First-principles data

Q: What does ωB97M-V//ωB97X-D3(BJ) give for gaseous MnCp(CO)(NH3) (name: ammine(carbonyl)(cyclopentadienyl)manganese) (remark: spin-contaminated)?
A: The Mn 3d share of the extra electron's orbital in the fragmented anion is 38 %, the C 2p share of the extra electron's orbital in the fragmented anion is 36 %, the O 2p share of the extra electron's orbital in the fragmented anion is 21 %, the share of the extra electron's orbital in the fragmented anion that lies outside the free atoms' occupied shells is 5 % and the root-mean-square radius of the extra electron's orbital in the fragmented anion is 1.7 Å.